Relaxed structures from a DFT study of Al at the coherent interface of Rh(111) with Ru(0001)

They can include metastable forms and reference structures, such as a clean host or a free molecule. Learned potentials proposed many of the starting structures, and made any amorphous part.

A periodic cell (AlRh83Ru48), relaxed in r2SCAN with the first 24 atoms held:
132
Lattice="8.0618 4.6545 0 -8.0618 4.6545 0 1.3436 -0.7757 23.9322" pbc="T T T"
Ru -1.354 2.332 19.419
Ru 1.334 2.332 19.419
Ru 4.021 2.332 19.419
Ru -5.385 4.658 19.419
Ru -2.697 4.659 19.419
Ru -0.01 4.659 19.419
Ru 2.677 4.659 19.419
Ru 5.365 4.659 19.419
Ru 8.052 4.659 19.419
Ru -1.354 6.986 19.419
Ru 1.334 6.986 19.419
Ru 4.021 6.986 19.419
Rh -0.01 1.556 21.583
Rh 2.678 1.556 21.583
Rh -6.728 3.884 21.583
Rh -4.041 3.883 21.583
Rh -1.354 3.883 21.583
Rh 1.334 3.883 21.583
Rh 4.021 3.883 21.583
Rh 6.708 3.884 21.583
Rh -2.697 6.21 21.583
Rh -0.01 6.21 21.583
Rh 2.677 6.21 21.583
Rh 5.365 6.21 21.583
Rh -1.353 0.781 2.071
Rh 1.335 0.779 2.077
Rh -2.698 3.107 2.078
Rh -0.01 3.106 2.071
Rh 2.677 3.107 2.073
Rh 5.364 3.11 2.079
Rh -4.041 5.435 2.071
Rh -1.355 5.435 2.071
Rh 1.332 5.434 2.077
Rh 4.02 5.435 2.071
Rh -0.01 7.762 2.073
Rh 2.677 7.761 2.071
Rh -4.04 2.334 4.268
Rh -1.356 2.334 4.269
Rh 1.33 2.337 4.269
Rh 4.018 2.328 4.269
Rh -5.391 4.664 4.255
Rh -2.698 4.658 4.268
Rh -0.004 4.664 4.256
Rh 2.682 4.661 4.269
Rh 5.364 4.653 4.256
Rh 8.046 4.661 4.269
Rh -1.352 6.982 4.269
Rh 1.337 6.991 4.269
Rh -2.698 1.564 6.463
Rh -0.013 1.56 6.465
Rh 2.674 1.557 6.463
Rh -6.729 3.89 6.463
Rh -4.036 3.884 6.463
Rh -1.359 3.883 6.463
Rh 1.333 3.89 6.463
Rh 4.024 3.885 6.463
Rh 6.704 3.885 6.463
Rh -2.698 6.21 6.465
Rh -0.008 6.211 6.463
Rh 2.679 6.215 6.465
Rh -1.359 0.794 8.651
Rh 1.334 0.78 8.652
Rh -5.369 3.107 8.651
Al -2.697 3.108 8.653
Rh -0.025 3.107 8.651
Rh 2.678 3.107 8.655
Rh 5.365 3.109 8.652
Rh -4.033 5.423 8.65
Rh -1.361 5.423 8.651
Rh 1.333 5.435 8.652
Rh 4.026 5.448 8.651
Rh -0.01 7.763 8.655
Rh -0.007 0.005 10.881
Rh -1.351 2.328 10.881
Rh 1.334 2.327 10.882
Rh 4.023 2.334 10.882
Rh -5.383 4.656 10.879
Rh -2.698 4.663 10.88
Rh -0.014 4.656 10.879
Rh 2.673 4.659 10.882
Rh 5.363 4.662 10.88
Rh -1.358 6.988 10.881
Rh 1.332 6.981 10.881
Rh 4.017 6.983 10.881
Ru 2.681 1.559 13.048
Ru -6.725 3.886 13.048
Ru 1.333 3.886 13.048
Ru 4.022 3.89 13.047
Ru 6.709 3.89 13.047
Ru -0.011 6.213 13.048
Ru -2.696 1.559 13.053
Ru -0.011 1.562 13.052
Ru -4.04 3.889 13.053
Ru -1.351 3.889 13.053
Ru -2.696 6.211 13.052
Ru 2.681 6.216 13.052
Ru -0.009 0.005 15.161
Ru -4.04 2.334 15.166
Ru -1.354 2.334 15.166
Ru 1.335 2.332 15.161
Ru 4.022 2.334 15.162
Ru -5.384 4.66 15.164
Ru -2.697 4.659 15.167
Ru -0.01 4.66 15.164
Ru 2.677 4.66 15.162
Ru 5.365 4.661 15.163
Ru -1.354 6.989 15.161
Ru 1.333 6.987 15.161
Ru -2.696 1.558 17.303
Ru -0.008 1.559 17.304
Ru 2.678 1.56 17.303
Ru -6.728 3.887 17.302
Ru -4.04 3.887 17.303
Ru -1.352 3.887 17.303
Ru 1.335 3.886 17.302
Ru 4.022 3.886 17.302
Ru 6.71 3.886 17.302
Ru -2.696 6.214 17.304
Ru -0.009 6.214 17.302
Ru 2.678 6.214 17.303
Rh -1.354 0.783 23.815
Rh 1.334 0.781 23.815
Rh 4.02 0.782 23.814
Rh -5.385 3.109 23.814
Rh -2.698 3.109 23.815
Rh -0.012 3.109 23.815
Rh 2.676 3.11 23.813
Rh 5.364 3.108 23.814
Rh 8.051 3.109 23.813
Rh -1.355 5.437 23.816
Rh 1.333 5.437 23.813
Rh 4.019 5.436 23.816

A periodic cell (AlRh83Ru48), relaxed in r2SCAN with the first 24 atoms held:
132
Lattice="8.0618 4.6545 0 -8.0618 4.6545 0 1.3436 -0.7757 23.9322" pbc="T T T"
Ru -1.354 2.332 19.419
Ru 1.334 2.332 19.419
Ru 4.021 2.332 19.419
Ru -5.385 4.658 19.419
Ru -2.697 4.659 19.419
Ru -0.01 4.659 19.419
Ru 2.677 4.659 19.419
Ru 5.365 4.659 19.419
Ru 8.052 4.659 19.419
Ru -1.354 6.986 19.419
Ru 1.334 6.986 19.419
Ru 4.021 6.986 19.419
Rh -0.01 1.556 21.583
Rh 2.678 1.556 21.583
Rh -6.728 3.884 21.583
Rh -4.041 3.883 21.583
Rh -1.354 3.883 21.583
Rh 1.334 3.883 21.583
Rh 4.021 3.883 21.583
Rh 6.708 3.884 21.583
Rh -2.697 6.21 21.583
Rh -0.01 6.21 21.583
Rh 2.677 6.21 21.583
Rh 5.365 6.21 21.583
Rh 1.334 0.779 2.074
Rh -2.697 3.106 2.073
Rh -0.011 3.106 2.074
Rh 2.677 3.107 2.074
Rh 5.364 3.106 2.073
Rh -4.041 5.434 2.074
Rh -1.354 5.435 2.075
Rh 1.333 5.434 2.073
Rh 4.02 5.434 2.074
Rh 6.708 5.435 2.073
Rh -0.011 7.761 2.073
Rh 2.677 7.761 2.074
Rh -0.01 0.005 4.264
Rh -1.354 2.333 4.268
Rh 1.334 2.332 4.265
Rh 4.02 2.333 4.267
Rh -5.384 4.66 4.27
Rh -2.697 4.661 4.264
Rh -0.011 4.661 4.264
Rh 2.676 4.66 4.27
Rh 5.364 4.66 4.264
Rh -1.354 6.988 4.271
Rh 1.333 6.987 4.266
Rh 4.021 6.986 4.265
Rh -4.047 3.888 6.449
Rh 1.339 3.889 6.449
Rh 6.708 3.88 6.449
Rh -2.696 1.559 6.46
Rh -0.012 1.559 6.459
Rh 2.674 1.561 6.463
Rh -1.354 3.883 6.459
Rh 4.025 3.887 6.463
Rh -2.699 6.208 6.463
Rh -0.009 6.208 6.463
Rh 2.68 6.216 6.463
Rh 1.329 8.541 6.463
Rh 1.333 0.78 8.655
Rh -5.384 3.11 8.654
Rh -2.698 3.108 8.653
Rh -0.009 3.108 8.652
Rh 2.678 3.11 8.655
Rh 5.368 3.105 8.655
Rh -4.043 5.433 8.655
Rh -1.353 5.433 8.655
Rh 1.337 5.433 8.655
Rh 4.023 5.435 8.655
Rh 6.708 5.434 8.652
Rh -0.012 7.76 8.655
Al -1.354 2.335 10.795
Rh -0.016 0.02 10.883
Rh -4.028 2.333 10.883
Rh 1.319 2.333 10.882
Rh 4.021 2.334 10.884
Rh -2.689 4.648 10.883
Rh -0.019 4.649 10.883
Rh -5.385 4.662 10.888
Rh 2.677 4.661 10.888
Rh 5.371 4.675 10.883
Rh -1.354 6.988 10.888
Rh 1.333 6.989 10.884
Ru 2.678 1.561 13.048
Ru -6.727 3.888 13.047
Ru -4.033 3.885 13.043
Ru 1.329 3.885 13.043
Ru 4.023 3.889 13.048
Ru 6.71 3.895 13.044
Ru -2.695 6.215 13.048
Ru -0.008 6.215 13.048
Ru 2.68 6.215 13.048
Ru -2.688 1.564 13.066
Ru -0.016 1.564 13.066
Ru -1.352 3.88 13.067
Ru -4.043 2.336 15.168
Ru -1.353 2.334 15.157
Ru 1.337 2.336 15.168
Ru 4.022 2.334 15.163
Ru -5.382 4.66 15.161
Ru -2.7 4.663 15.168
Ru -0.007 4.663 15.168
Ru 2.676 4.66 15.161
Ru 5.366 4.657 15.168
Ru 8.052 4.657 15.168
Ru -1.353 6.99 15.161
Ru 1.334 6.988 15.164
Ru -2.695 1.56 17.304
Ru -0.01 1.56 17.304
Ru 2.681 1.559 17.306
Ru -6.725 3.885 17.305
Ru -4.04 3.886 17.298
Ru -1.352 3.885 17.304
Ru 1.334 3.886 17.298
Ru 4.02 3.885 17.306
Ru 6.709 3.886 17.299
Ru -2.696 6.216 17.306
Ru -0.009 6.216 17.306
Ru 2.677 6.213 17.305
Rh -1.354 0.782 23.812
Rh 1.333 0.782 23.814
Rh 4.02 0.782 23.815
Rh -5.386 3.109 23.815
Rh -2.698 3.109 23.814
Rh -0.011 3.109 23.813
Rh 2.676 3.109 23.815
Rh 5.364 3.109 23.815
Rh 8.051 3.109 23.814
Rh -1.354 5.437 23.816
Rh 1.333 5.436 23.815
Rh 4.02 5.436 23.815

A slab (AlRh83Ru48), relaxed in r2SCAN with the first 24 atoms held:
132
Lattice="8.0618 4.6545 0 -8.0618 4.6545 0 0 0 34.64" pbc="T T F"
Ru -0.002 0.003 12.831
Ru -4.033 2.33 12.831
Ru -1.346 2.33 12.831
Ru 1.341 2.33 12.831
Ru 4.029 2.33 12.831
Ru -5.377 4.657 12.831
Ru -2.689 4.657 12.831
Ru -0.002 4.657 12.831
Ru 2.685 4.657 12.831
Ru 5.372 4.657 12.831
Ru -1.346 6.984 12.831
Ru 1.341 6.984 12.831
Rh -2.69 1.555 14.995
Rh -0.002 1.554 14.995
Rh 2.685 1.555 14.995
Rh -6.721 3.882 14.995
Rh -4.033 3.881 14.995
Rh -1.346 3.881 14.995
Rh 1.341 3.881 14.995
Rh 4.029 3.881 14.995
Rh 6.716 3.882 14.995
Rh -2.689 6.209 14.995
Rh -0.002 6.209 14.995
Rh 2.685 6.209 14.995
Ru -2.688 1.555 6.505
Ru 0 1.555 6.505
Ru 2.687 1.555 6.505
Ru -6.718 3.882 6.505
Ru -4.031 3.882 6.505
Ru -1.344 3.882 6.505
Ru 1.343 3.882 6.505
Ru 4.031 3.882 6.505
Ru 6.718 3.882 6.505
Ru -2.688 6.21 6.505
Ru 0 6.21 6.505
Ru 2.687 6.21 6.505
Ru -0.001 0.003 8.566
Ru -4.032 2.33 8.565
Ru -1.345 2.33 8.566
Ru 1.342 2.33 8.566
Ru 4.029 2.33 8.565
Ru -5.376 4.657 8.566
Ru -2.689 4.657 8.566
Ru -0.001 4.658 8.565
Ru 2.686 4.657 8.566
Ru 5.373 4.657 8.565
Ru -1.345 6.985 8.565
Ru 1.342 6.985 8.565
Ru -2.69 1.554 10.711
Ru -0.003 1.554 10.712
Ru 2.684 1.554 10.712
Ru -6.721 3.881 10.712
Ru -4.034 3.881 10.712
Ru -1.346 3.881 10.712
Ru 1.341 3.881 10.711
Ru 4.028 3.881 10.712
Ru 6.715 3.881 10.712
Ru -2.69 6.208 10.712
Ru -0.003 6.208 10.712
Ru 2.684 6.208 10.712
Rh -1.346 0.778 17.223
Rh 1.341 0.778 17.222
Rh -5.377 3.106 17.224
Rh -2.689 3.105 17.224
Rh -0.003 3.105 17.222
Rh 2.684 3.105 17.224
Rh 5.372 3.106 17.224
Rh -4.034 5.433 17.224
Rh -1.346 5.432 17.224
Rh 1.341 5.432 17.224
Rh 4.028 5.433 17.224
Rh -0.003 7.761 17.224
Rh -0.004 0.003 19.418
Rh -4.035 2.329 19.415
Rh -1.347 2.328 19.418
Rh 1.338 2.328 19.418
Rh 4.026 2.329 19.415
Rh -5.377 4.655 19.419
Rh -2.692 4.655 19.415
Rh -0.005 4.658 19.419
Rh 2.683 4.655 19.415
Rh 5.368 4.655 19.419
Rh -1.348 6.983 19.415
Rh 1.339 6.984 19.415
Rh -0.005 1.553 21.618
Rh 2.681 1.551 21.61
Rh -6.722 3.881 21.61
Rh -4.035 3.879 21.614
Rh -1.347 3.88 21.61
Rh 1.337 3.88 21.61
Rh 4.024 3.879 21.614
Rh 6.712 3.881 21.61
Rh -2.693 6.207 21.608
Rh -0.006 6.209 21.614
Rh 2.682 6.207 21.608
Rh 5.369 6.205 21.61
Rh 1.337 0.776 23.821
Rh -2.705 3.11 23.796
Rh -0.007 3.104 23.821
Rh 2.691 3.11 23.795
Rh 5.374 3.103 23.818
Rh -4.041 5.437 23.817
Rh -1.354 5.425 23.817
Rh 1.341 5.425 23.817
Rh 4.027 5.437 23.818
Rh 6.711 5.43 23.822
Rh -0.007 7.745 23.796
Rh 2.674 7.758 23.817
Rh -0.007 0.011 26
Rh -4.034 2.331 25.993
Rh -1.342 2.322 26
Rh 1.328 2.323 25.999
Rh 4.02 2.331 25.992
Rh 2.681 4.65 25.992
Rh -5.379 4.654 26.001
Rh -2.695 4.651 25.992
Rh -0.006 4.657 26.001
Rh 5.365 4.654 26.001
Rh -1.345 6.984 25.993
Rh 1.333 6.983 25.992
Rh -4.035 3.873 28.148
Rh 4.014 3.873 28.147
Rh -0.01 6.212 28.148
Rh 2.664 1.542 28.153
Al -0.01 1.55 28.171
Rh -6.727 3.89 28.153
Rh -1.342 3.872 28.153
Rh 1.32 3.87 28.153
Rh 6.707 3.891 28.154
Rh -2.697 6.205 28.156
Rh 2.678 6.204 28.156
Rh 5.377 6.197 28.154

A slab (AlRh83Ru48), relaxed in r2SCAN with the first 24 atoms held:
132
Lattice="8.0618 4.6545 0 -8.0618 4.6545 0 0 0 34.64" pbc="T T F"
Ru -0.002 0.003 12.831
Ru -4.033 2.33 12.831
Ru -1.346 2.33 12.831
Ru 1.341 2.33 12.831
Ru 4.029 2.33 12.831
Ru -5.377 4.657 12.831
Ru -2.689 4.657 12.831
Ru -0.002 4.657 12.831
Ru 2.685 4.657 12.831
Ru 5.372 4.657 12.831
Ru -1.346 6.984 12.831
Ru 1.341 6.984 12.831
Rh -2.69 1.555 14.995
Rh -0.002 1.554 14.995
Rh 2.685 1.555 14.995
Rh -6.721 3.882 14.995
Rh -4.033 3.881 14.995
Rh -1.346 3.881 14.995
Rh 1.341 3.881 14.995
Rh 4.029 3.881 14.995
Rh 6.716 3.882 14.995
Rh -2.689 6.209 14.995
Rh -0.002 6.209 14.995
Rh 2.685 6.209 14.995
Ru -2.687 1.555 6.506
Ru -0.001 1.555 6.506
Ru 2.687 1.555 6.506
Ru -6.718 3.882 6.506
Ru -4.031 3.882 6.506
Ru -1.344 3.882 6.506
Ru 1.343 3.882 6.506
Ru 4.03 3.882 6.506
Ru 6.718 3.882 6.506
Ru -2.688 6.21 6.506
Ru 0 6.21 6.506
Ru 2.687 6.21 6.506
Ru -0.001 0.003 8.566
Ru -4.032 2.33 8.566
Ru -1.345 2.33 8.566
Ru 1.342 2.33 8.566
Ru 4.03 2.33 8.566
Ru -5.376 4.658 8.567
Ru -2.688 4.657 8.566
Ru -0.001 4.658 8.566
Ru 2.686 4.657 8.566
Ru 5.373 4.657 8.566
Ru -1.345 6.985 8.566
Ru 1.342 6.985 8.566
Ru -2.69 1.554 10.712
Ru -0.003 1.554 10.712
Ru 2.684 1.554 10.712
Ru -6.721 3.881 10.712
Ru -4.034 3.881 10.712
Ru -1.346 3.881 10.712
Ru 1.341 3.881 10.712
Ru 4.028 3.881 10.712
Ru 6.715 3.881 10.712
Ru -2.69 6.208 10.712
Ru -0.003 6.208 10.712
Ru 2.685 6.208 10.712
Rh -1.346 0.779 17.223
Rh 1.342 0.777 17.224
Rh -5.377 3.106 17.222
Rh -2.69 3.105 17.223
Rh -0.003 3.105 17.223
Rh 2.685 3.106 17.222
Rh 5.372 3.105 17.222
Rh -4.034 5.433 17.222
Rh -1.346 5.434 17.224
Rh 1.342 5.432 17.222
Rh 4.027 5.432 17.224
Rh -0.003 7.759 17.222
Rh -0.003 0.002 19.411
Rh -1.348 2.329 19.418
Rh 1.34 2.328 19.412
Rh 4.027 2.329 19.415
Rh -5.375 4.654 19.421
Rh -2.691 4.657 19.411
Rh -0.005 4.657 19.412
Rh 2.68 4.654 19.421
Rh 5.369 4.656 19.411
Rh -1.348 6.987 19.421
Rh 1.339 6.983 19.415
Rh 4.027 6.982 19.411
Rh -2.69 1.554 21.611
Rh -0.008 1.554 21.61
Rh 2.679 1.555 21.609
Rh -4.042 3.883 21.601
Rh -1.349 3.877 21.61
Rh 1.344 3.882 21.601
Rh 4.03 3.881 21.61
Rh -2.693 6.203 21.61
Rh -0.004 6.203 21.609
Rh 2.685 6.21 21.61
Rh -1.349 8.528 21.601
Rh 1.334 8.535 21.609
Rh -1.35 0.78 23.815
Rh 1.333 0.778 23.814
Rh -2.69 3.102 23.815
Rh -0.01 3.101 23.814
Rh 2.682 3.105 23.816
Rh 5.369 3.102 23.816
Rh -4.039 5.431 23.816
Rh -1.35 5.425 23.814
Rh 1.339 5.431 23.816
Rh 4.029 5.433 23.815
Rh -0.007 7.756 23.816
Rh 2.68 7.759 23.816
Rh -0.016 0.017 25.992
Rh -4.016 2.328 25.992
Al -1.35 2.327 26.017
Rh 1.317 2.328 25.991
Rh 4.025 2.327 25.987
Rh -2.684 4.637 25.992
Rh -0.016 4.637 25.991
Rh -5.383 4.656 25.986
Rh 2.683 4.655 25.987
Rh 5.379 4.673 25.992
Rh -1.349 6.979 25.986
Rh 1.337 6.982 25.987
Rh -2.682 1.558 28.129
Rh -0.023 1.559 28.128
Rh 2.68 1.551 28.132
Rh -4.041 3.878 28.135
Rh -1.352 3.86 28.128
Rh 1.336 3.878 28.136
Rh 4.022 3.877 28.133
Rh 6.71 3.876 28.135
Rh -2.696 6.207 28.133
Rh -0.007 6.205 28.132
Rh 2.678 6.205 28.133
Rh 1.337 8.53 28.133

A slab (AlRh84Ru48), relaxed in r2SCAN with the first 24 atoms held:
133
Lattice="8.0618 4.6545 0 -8.0618 4.6545 0 0 0 34.64" pbc="T T F"
Ru -0.002 0.003 12.831
Ru -4.033 2.33 12.831
Ru -1.346 2.33 12.831
Ru 1.341 2.33 12.831
Ru 4.029 2.33 12.831
Ru -5.377 4.657 12.831
Ru -2.689 4.657 12.831
Ru -0.002 4.657 12.831
Ru 2.685 4.657 12.831
Ru 5.372 4.657 12.831
Ru -1.346 6.984 12.831
Ru 1.341 6.984 12.831
Rh -2.69 1.555 14.995
Rh -0.002 1.554 14.995
Rh 2.685 1.555 14.995
Rh -6.721 3.882 14.995
Rh -4.033 3.881 14.995
Rh -1.346 3.881 14.995
Rh 1.341 3.881 14.995
Rh 4.029 3.881 14.995
Rh 6.716 3.882 14.995
Rh -2.689 6.209 14.995
Rh -0.002 6.209 14.995
Rh 2.685 6.209 14.995
Al 0.002 0.005 4.632
Ru -2.697 1.56 6.506
Ru -0.002 1.639 6.477
Ru 2.695 1.56 6.507
Ru -6.647 3.839 6.477
Ru 6.645 3.84 6.477
Ru -4.036 3.875 6.503
Ru -1.337 3.883 6.503
Ru 1.334 3.882 6.503
Ru 4.033 3.874 6.503
Ru -2.694 6.216 6.503
Ru -0.001 6.199 6.506
Ru 2.691 6.215 6.503
Ru -0.002 0.003 8.552
Ru -4.033 2.33 8.559
Ru -1.35 2.333 8.573
Ru 1.346 2.333 8.572
Ru 4.03 2.331 8.559
Ru -5.372 4.659 8.572
Ru -2.689 4.658 8.565
Ru -0.002 4.657 8.559
Ru 2.686 4.657 8.565
Ru 5.367 4.659 8.572
Ru -1.346 6.979 8.572
Ru 1.342 6.979 8.573
Ru -0.003 1.549 10.705
Ru -2.688 1.553 10.714
Ru 2.683 1.553 10.715
Ru -6.725 3.883 10.705
Ru -4.033 3.881 10.714
Ru -1.347 3.882 10.714
Ru 1.341 3.882 10.714
Ru 4.027 3.88 10.714
Ru 6.719 3.883 10.705
Ru -2.691 6.208 10.714
Ru -0.003 6.21 10.714
Ru 2.685 6.207 10.714
Rh 1.34 0.777 17.224
Rh -2.691 3.104 17.224
Rh -0.004 3.106 17.225
Rh 2.683 3.104 17.224
Rh 5.37 3.104 17.225
Rh -4.035 5.431 17.224
Rh -1.348 5.432 17.224
Rh 1.34 5.432 17.224
Rh 4.027 5.431 17.224
Rh 6.714 5.432 17.224
Rh -0.004 7.758 17.224
Rh 2.684 7.758 17.225
Rh -1.35 2.327 19.417
Rh 1.337 2.327 19.417
Rh 4.024 2.327 19.418
Rh -5.381 4.654 19.417
Rh -2.694 4.654 19.417
Rh -0.007 4.654 19.418
Rh 2.681 4.654 19.417
Rh 5.368 4.654 19.417
Rh 8.055 4.654 19.417
Rh -1.35 6.981 19.417
Rh 1.337 6.981 19.417
Rh 4.024 6.981 19.418
Rh -0.008 1.55 21.611
Rh 2.679 1.55 21.611
Rh -4.039 3.877 21.612
Rh -1.352 3.877 21.612
Rh 1.335 3.877 21.612
Rh 4.023 3.877 21.612
Rh 6.71 3.877 21.611
Rh -2.696 6.204 21.612
Rh -0.008 6.204 21.612
Rh 2.679 6.204 21.612
Rh 5.366 6.204 21.612
Rh 1.335 8.531 21.611
Rh 1.333 0.772 23.817
Rh -2.698 3.1 23.817
Rh -0.01 3.1 23.817
Rh 2.677 3.1 23.817
Rh 5.364 3.1 23.817
Rh -4.041 5.427 23.817
Rh -1.354 5.427 23.817
Rh 1.333 5.427 23.817
Rh 4.02 5.427 23.817
Rh 6.708 5.427 23.817
Rh -0.01 7.754 23.817
Rh 2.677 7.754 23.817
Rh -1.354 2.324 25.995
Rh 1.333 2.324 25.994
Rh 4.021 2.324 25.995
Rh -5.385 4.651 25.994
Rh -2.697 4.651 25.995
Rh -0.01 4.651 25.995
Rh 2.677 4.651 25.995
Rh 5.364 4.651 25.995
Rh 8.052 4.651 25.995
Rh -1.354 6.979 25.995
Rh 1.333 6.979 25.995
Rh 4.021 6.979 25.995
Rh -0.014 1.546 28.148
Rh 2.674 1.546 28.148
Rh -4.044 3.874 28.148
Rh -1.357 3.874 28.148
Rh 1.33 3.874 28.148
Rh 4.017 3.873 28.148
Rh 6.705 3.874 28.148
Rh -2.701 6.201 28.148
Rh -0.014 6.201 28.148
Rh 2.674 6.201 28.148
Rh 5.361 6.201 28.148
Rh 1.33 8.528 28.148

A slab (AlRh84Ru48), relaxed in r2SCAN with the first 24 atoms held:
133
Lattice="8.0618 4.6545 0 -8.0618 4.6545 0 0 0 34.64" pbc="T T F"
Ru -0.002 0.003 12.831
Ru -4.033 2.33 12.831
Ru -1.346 2.33 12.831
Ru 1.341 2.33 12.831
Ru 4.029 2.33 12.831
Ru -5.377 4.657 12.831
Ru -2.689 4.657 12.831
Ru -0.002 4.657 12.831
Ru 2.685 4.657 12.831
Ru 5.372 4.657 12.831
Ru -1.346 6.984 12.831
Ru 1.341 6.984 12.831
Rh -2.69 1.555 14.995
Rh -0.002 1.554 14.995
Rh 2.685 1.555 14.995
Rh -6.721 3.882 14.995
Rh -4.033 3.881 14.995
Rh -1.346 3.881 14.995
Rh 1.341 3.881 14.995
Rh 4.029 3.881 14.995
Rh 6.716 3.882 14.995
Rh -2.689 6.209 14.995
Rh -0.002 6.209 14.995
Rh 2.685 6.209 14.995
Al -6.723 5.426 4.588
Ru -2.692 1.558 6.509
Ru -0.052 1.584 6.478
Ru 2.734 1.582 6.478
Ru -4.033 3.882 6.498
Ru -1.351 3.882 6.508
Ru 1.342 3.881 6.498
Ru 4.035 3.881 6.509
Ru 6.715 3.881 6.497
Ru -2.687 6.214 6.508
Ru 0 6.204 6.509
Ru 2.683 6.204 6.508
Ru 1.342 8.477 6.478
Ru -4.034 2.329 8.562
Ru -1.349 2.331 8.581
Ru 1.341 2.333 8.57
Ru 4.031 2.331 8.581
Ru -5.374 4.655 8.57
Ru -2.69 4.658 8.561
Ru -0.003 4.657 8.561
Ru 2.686 4.656 8.561
Ru 5.373 4.657 8.562
Ru 8.056 4.655 8.569
Ru -1.346 6.984 8.562
Ru 1.341 6.981 8.582
Ru 0 1.552 10.706
Ru 2.681 1.552 10.706
Ru -6.721 3.884 10.705
Ru -4.036 3.882 10.712
Ru -1.347 3.882 10.712
Ru 1.34 3.879 10.712
Ru 4.028 3.882 10.712
Ru 6.716 3.882 10.713
Ru -2.689 6.207 10.713
Ru -0.005 6.207 10.712
Ru 2.685 6.207 10.712
Ru 5.37 6.207 10.712
Rh -1.346 0.778 17.226
Rh 1.341 0.778 17.225
Rh -5.377 3.105 17.226
Rh -2.689 3.105 17.226
Rh -0.003 3.106 17.226
Rh 2.684 3.106 17.226
Rh 5.371 3.105 17.226
Rh -4.033 5.432 17.226
Rh -1.346 5.433 17.226
Rh 1.341 5.434 17.226
Rh 4.028 5.433 17.226
Rh -0.003 7.76 17.226
Rh -1.348 2.329 19.419
Rh 1.339 2.329 19.419
Rh 4.027 2.329 19.419
Rh -5.379 4.656 19.419
Rh -2.692 4.656 19.419
Rh -0.004 4.656 19.419
Rh 2.683 4.656 19.419
Rh 5.37 4.656 19.419
Rh 8.057 4.656 19.419
Rh -1.348 6.983 19.419
Rh 1.339 6.983 19.419
Rh 4.026 6.983 19.419
Rh -0.005 1.552 21.613
Rh 2.682 1.552 21.613
Rh -4.036 3.88 21.614
Rh -1.349 3.88 21.614
Rh 1.338 3.88 21.614
Rh 4.026 3.88 21.613
Rh 6.713 3.88 21.614
Rh -2.693 6.207 21.613
Rh -0.005 6.207 21.614
Rh 2.682 6.207 21.614
Rh 5.369 6.207 21.614
Rh 1.338 8.534 21.613
Rh 1.337 0.776 23.819
Rh -2.694 3.103 23.819
Rh -0.007 3.103 23.819
Rh 2.681 3.103 23.819
Rh 5.368 3.103 23.819
Rh -4.037 5.43 23.819
Rh -1.35 5.43 23.819
Rh 1.337 5.43 23.819
Rh 4.024 5.43 23.819
Rh 6.711 5.43 23.819
Rh -0.007 7.757 23.819
Rh 2.681 7.757 23.819
Rh -1.35 2.328 25.997
Rh 1.338 2.327 25.997
Rh 4.025 2.328 25.997
Rh -5.381 4.655 25.997
Rh -2.693 4.655 25.997
Rh -0.006 4.655 25.997
Rh 2.681 4.655 25.997
Rh 5.368 4.655 25.997
Rh 8.056 4.655 25.997
Rh -1.35 6.982 25.997
Rh 1.338 6.982 25.997
Rh 4.025 6.982 25.997
Rh -0.009 1.55 28.15
Rh 2.678 1.55 28.15
Rh -4.04 3.877 28.15
Rh -1.353 3.877 28.15
Rh 1.334 3.877 28.15
Rh 4.022 3.877 28.15
Rh 6.709 3.877 28.15
Rh -2.696 6.204 28.15
Rh -0.009 6.204 28.15
Rh 2.678 6.204 28.15
Rh 5.365 6.204 28.15
Rh 1.334 8.532 28.15
